Crystal	Space group	Method	Optical absorption per unit volume of a small spherical particle in water between 400 and 700 nm [μm²/μm³]	Optical absorption per unit volume of a small spherical particle in water between 700 and 1350 nm [μm²/μm³]
Se5Y6Zn	C2/m	DFT (r2SCAN)	28	11
N6TiY5	C2/m	DFT (r2SCAN)	9.2	17
La6PdAg5	Cmmm	DFT (r2SCAN)	26	8.3
Sc3Y	Imm2	DFT (r2SCAN)	19	5.8
HfMo2Ta6	C2/m	DFT (r2SCAN)	13	4.9
B3NbNi	Cmcm	DFT (r2SCAN)	13	4.7
Ca4Pd3Rh	P4/mmm	DFT (r2SCAN)	38	4.7
HfIrNiZn	I-4m2	DFT (r2SCAN)	15	4.3
Hf2Mg2Pt3	R-3m	DFT (r2SCAN)	23	4.9
InIr2Sr2	C2/c	DFT (r2SCAN)	15	6.0
Pd7Sc	Fm-3m	DFT (r2SCAN)	19	4.2
S4Sc4Y	C2/m	DFT (r2SCAN)	42	5.0